crystal; case; method; remark; vibrational frequency in the harmonic approximation [cm⁻¹]; harmonic frequency with H replaced by D [cm⁻¹]
α-cristobalite SiO2(101) with 4.9 single silanols per nm²; band of the antisymmetric Hf-Cl stretch of Cl bonded to Hf (one mode per cell) at the reacting site after the step Mg-O-H* + HfCl4 → Mg-O-HfCl3* + HCl (earlier: MgCp2 binds at O-H and loses Cp as CpH, then H2O replaces the grafted group's Cp with OH, releasing CpH), 1.6 nm² cell; r2SCAN+rVV10; "such values missed their lab check in r2SCAN+rVV10; the product may have lower forms; less sure, as it couples to atoms that were held"; 385; 384